Calculated properties

Crystal	Case	Theory	Result
gaseous Cr(CO)4(N2)	name: tetracarbonyl(dinitrogen)chromium	ωB97X-D3(BJ)	Hirshfeld charge q(Cr) 0.29 e; least positive Hirshfeld partial charge among the CO ligands -0.13 e; highest q$_{Hirshfeld}$ among the carbonyl ligands -0.06 e; summed Hirshfeld atomic charges of the N₂ ligand 0.05 e
gaseous CrCp(OH)⁻	sextet, anion of: (cyclopentadienyl)(hydroxo)chromium	ωB97X-D3(BJ)	Hirshfeld charge q(Cr) 0.09 e; Hirshfeld fragment charge of Cp -0.62 e; Hirshfeld charge of the hydroxo ligand -0.48 e; Hirshfeld ρ$_{s}$(Cr) 4.62; Hirshfeld ρ$_{spin}$(Cp) 0.27; integrated spin density on the OH ligand (Hirshfeld partitioning) 0.10